First-principles data

At the HSE06, on the structure from r2SCAN+U, of the electrons alone, at long wavelengths level, brownmillerite-type Sr₂Fe₂O₅ [#46] shows an optical birefringence of 0.072 and an optical index n of 2.089. According to r2SCANh, of the electrons alone, at long wavelengths, ZnGaPS [R3m] has an optical birefringence of 0.059 and an optical index n of 2.628. At the r2SCAN, of the electrons alone, at long wavelengths level, erbium gallium sulfide (Er₃GaS₆) [#36] shows an optical birefringence of 0.059 and an optical index n of 2.465. At the r2SCANh, of the electrons alone, at long wavelengths level, Sm₃CuGeS₇ [#173] shows an optical birefringence of 0.051 and an optical index n of 2.586. According to r2SCAN, of the electrons alone, at long wavelengths, lanthanum scandium sulfide (LaScS₃) [#62] has an optical birefringence of 0.063 and an optical index n of 2.675. At the r2SCAN+U, of the electrons alone, at long wavelengths level, SrZnV2O7 [P21/c] shows an optical birefringence of 0.174 and an optical index n of 1.940. According to r2SCAN, of the electrons alone, at long wavelengths, scheelite-type NdAsO₄ has an optical birefringence of 0.027 and an optical index n of 1.925. According to r2SCANh, of the electrons alone, at long wavelengths, rubidium scandium oxide (RbScO₂) [#194] has an optical birefringence of 0.101 and an optical index n of 1.897. According to r2SCAN, of the electrons alone, at long wavelengths, barium lutetium molybdenum oxide (Ba₃Lu₂MoO₉) [#164] has an optical birefringence of 0.008 and an optical index n of 2.174. According to HSEsol, of the electrons alone, at long wavelengths, Ba₂HgO₂I₂ [#12] has an optical birefringence of 0.077 and an optical index n of 2.021. At the HSEsol, of the electrons alone, at long wavelengths level, Sr₂CdO₂Cl₂ [#12] shows an optical birefringence of 0.024 and an optical index n of 1.798. According to r2SCAN, of the electrons alone, at long wavelengths, shirokshinite (K₀.₅Na₀.₅MgSi₂O₅F) has an optical birefringence of 0.025 and an optical index n of 1.539. According to HSE06, on the structure from r2SCAN+U, of the electrons alone, at long wavelengths, Ag4Mn3O8 [R32] has an optical birefringence of 0.000 and an optical index n of 2.606. According to HSE06, on the structure from r2SCAN+U, of the electrons alone, at long wavelengths, copper magnesium vanadium oxide (CuMg₂V₂O₈) [#14] has an optical birefringence of 0.099 and an optical index n of 1.964. At the r2SCANh, of the electrons alone, at long wavelengths level, CuBSeS [#9] shows an optical birefringence of 0.101 and an optical index n of 2.767. At the r2SCAN, of the electrons alone, at long wavelengths level, La3Cu3Bi4 [I-43d] shows an optical birefringence of 0.000 and an optical index n of 5.042.